Simulation summary

| Crystal | Space group | Functional | Remark | Total magnetic moment per atom [Bohr magnetons per atom] |
|---|---|---|---|---|
| orthorhombic AlTa3O8 | Cmmm | r2SCAN meta-GGA | - | 0.00 |
| rhombohedral NaCd2InS4 | R-3m | r2SCAN+rVV10 | - | 0.00 |
| rock-salt RbF | Fm-3m | HSE06 hybrid DFT | - | 0.00 |
| NaPrCr2O6 | Cmmm | r2SCAN meta-GGA | 4f moments left out | 0.00 |